Computed values

| Compound | Space group | System | Method | Remark | Result |
|---|---|---|---|---|---|
| Σ5 (210)[001] symmetric tilt coincidence-site-lattice boundary in CsCl-type NiAl with W occupying the Al site | - | ground-state solute position, one solute per 0.73 nm² of boundary | r2SCAN | - | minimum W-Ni distance from the solute 2.50 Å; minimum W-Al distance from the solute 2.81 Å; Bader charge of the W solute -0.12 e; Voronoi atomic volume of segregated W 13.9 Å3 |
| amorphous Ga-Zn oxide (Ga:Zn = 1:5) | - | Zn atom (bonded to 5 O; 2.36 Å from the defect) at an O vacancy holding two H (charge +2; as one H on metal and a hydroxyl; the missing O was bonded to 4 Zn; nearest metals Zn at 1.9 Å, Zn at 1.9 Å, Zn at 2.3 Å, Zn at 2.9 Å and Zn at 3.1 Å) | LAK on r2SCAN geometries | such values missed their lab check; a learned potential made the glass | nuclear quadrupole coupling constant C_Q of ⁶⁷Zn -36.1 MHz |
| cubic GaAs | F-43m | Ga vacancy at the undissociated screw dislocation, Burgers vector 1/2⟨110⟩, line along ⟨110⟩, core structure: glide set, reconstructed with a double period, one defect per 16.0 Å of line | HSE06 on r2SCAN geometries | not checked against measurements | most stable charge state at the dislocation core with the Fermi level at mid-gap -1 e; thermodynamically stable defect charge state in bulk, midgap Fermi level -2 e; charge transition level ε(+1/-1) at the dislocation core, relative to the bulk VBM 0.46 eV; Fermi level above the bulk VBM at which the defect in the bulk changes between charge states +3 and +1 0.19 eV; Fermi level above the bulk VBM at which the defect in the bulk changes between charge states +1 and -2 0.51 eV; Fermi level above the bulk VBM at which the defect in the bulk changes between charge states -2 and -3 0.71 eV |
| lanthanum and tungsten co-doped Hf0.5Zr0.5O2, monoclinic P21/c polymorph, 6.25% and 3.12% of cation sites respectively | - | fully relaxed, single Zr15Hf14La2WO64 SQS | r2SCAN | - | mean static dielectric constant at fixed strain 21.1; lowest eigenvalue of the clamped static dielectric tensor 16.9; intermediate principal value of the clamped static dielectric tensor 21.8; greatest principal value of the static relative permittivity tensor at zero strain change 24.7 |
| c-BP | - | Cr_B, defects of charge -1 at 1×10²⁰ cm⁻³, 300 K, single-mode relaxation time approximation, no scattering by free electrons or holes | HSE06 (partly with r2SCAN force constants) + T-matrix and Boltzmann transport | the same calculation in r2SCAN missed its lab check on dopants that give free carriers; from a small supercell, whose images affect the defect strongly | upper cutoff frequency for 50% of the cumulative phonon thermal conductivity 3.0 THz; Λph at 50% cumulative κph 840 nm |
| α-cristobalite SiO2(101) surface with 4.9 single silanol groups per nm² | - | band of the O-H stretch of hydrogen-bonded OH bonded to Si (the lower in wavenumber of 2 such; one mode per cell) at the reacting site after the step O-SiMe3* + SiH(NMe2)3 → O-SiH(NMe2)2* + SiMe3(NMe2) (earlier: SiMe3(NMe2) binds at O-H and loses NMe2 as HNMe2), cell covering 1.6 square nanometres | rev-vdW-DF2 | the product may have lower forms | average length of the stretching bonds 1.030 Å |
| initially bare TiN(100), then modified (N replaced by 2 O: 1.4 per nm²) | - | recoil ejection of TiO2 from the surface, kick along the outward normal to the group TiO2 as a whole with ligands that it shared with its neighbours, which has 4 Ti-N and 4 O-Ti bonds to the surface and whose Ti lies 1.65 Å below the highest atom, 0.71 nm² cell at 0 K, one trajectory after a recoil of 13.15 eV | r2SCAN molecular dynamics | - | net restoring force F acting on the recoiling TiO2 at 9.37 fs 4.15 eV/Å; net restoring force F acting on the recoiling TiO2 at 19.65 fs 5.07 eV/Å; net restoring force F acting on the recoiling TiO2 at 31.22 fs 4.54 eV/Å; net restoring force F acting on the recoiling TiO2 at 44.32 fs 3.18 eV/Å; net restoring force F acting on the recoiling TiO2 at 59.04 fs 1.85 eV/Å; net restoring force F acting on the recoiling TiO2 at 77.97 fs 2.27 eV/Å |
| HfO2 | Pca21 | C on O's site, on the O site with 4 Hf neighbours at a mean 2.18 Å, net spin 1 μB at charge +3 and 0 μB at charge +2 | r2SCAN + one-dimensional multiphonon theory with HSE06 coupling | it has rearranged away from the named sites; other routes probably dominate; such values missed their lab check badly, and real capture can be far faster | direct multiphonon electron capture cross-section at 300 K, charge state +3 3.2e-20 cm² |